PbTiScN in #164, P-3m1 ordering, 17% unlike pairs by TM (remark: doubtful: it includes the strain energy of another functional's geometry) -> ΔEf -1.12 eV atom⁻¹
CrBrI2 in #38 by r2SCAN+rVV10 (remark: not the ground state) -> ΔEf -1.03 eV atom⁻¹